BeGeAsP (Cc) by r2SCAN+rVV10 → calculated density 4.22 g cm⁻³, ΔE vs. competing phases 3 meV atom⁻¹, atomisation energy per atom 3.93 eV/atom
La4Ir (I41/amd) by r²SCAN → calculated density 7.04 g cm⁻³, ΔE vs. competing phases -11 meV atom⁻¹, atomisation energy per atom 5.01 eV/atom, electronic density of states at the Fermi level N(EF) 0.94 per eV per atom
Heusler Au2HfIn by r²SCAN → calculated density 14.93 g cm⁻³, ΔE vs. competing phases 66 meV atom⁻¹, atomisation energy per atom 4.34 eV/atom, electronic density of states at the Fermi level N(EF) 0.27 per eV per atom
Pt7ZnGe2 (I4/mmm) by r²SCAN → calculated density 16.49 g cm⁻³, ΔE vs. competing phases 7 meV atom⁻¹, atomisation energy per atom 5.30 eV/atom, electronic density of states at the Fermi level N(EF) 0.47 per eV per atom
MgZn2N2 (P-3m1) by r²SCAN → calculated density 5.60 g cm⁻³, ΔE vs. competing phases 30 meV atom⁻¹, atomisation energy per atom 3.17 eV/atom
CaFeO2 (P-421m) by r2SCAN+U+rVV10 → calculated density 4.21 g cm⁻³, ΔE vs. competing phases 32 meV atom⁻¹
Pb2Ti3O8 (C2/m) by r²SCAN → calculated density 6.31 g cm⁻³, ΔE vs. competing phases 26 meV atom⁻¹, atomisation energy per atom 5.96 eV/atom
Sr8Cu7HgF32 (Immm) by r2SCAN+U → calculated density 4.70 g cm⁻³, ΔE vs. competing phases 9 meV atom⁻¹
Hf3TaRu4 (Im-3m) by r²SCAN → calculated density 14.09 g cm⁻³, ΔE vs. competing phases 24 meV atom⁻¹, atomisation energy per atom 7.26 eV/atom, electronic density of states at the Fermi level N(EF) 0.41 per eV per atom
Pt2Sb3Te (P-3m1) by r2SCAN+rVV10 → calculated density 10.21 g cm⁻³, ΔE vs. competing phases 135 meV atom⁻¹, atomisation energy per atom 4.22 eV/atom, electronic density of states at the Fermi level N(EF) 0.46 per eV per atom
LiPd6Pt (Fm-3m) by r²SCAN → calculated density 11.93 g cm⁻³, ΔE vs. competing phases -7 meV atom⁻¹, atomisation energy per atom 4.17 eV/atom, electronic density of states at the Fermi level N(EF) 1.29 per eV per atom
CaB2C6 (Amm2) by r2SCAN+rVV10 → calculated density 2.17 g cm⁻³, ΔE vs. competing phases 48 meV atom⁻¹, atomisation energy per atom 6.98 eV/atom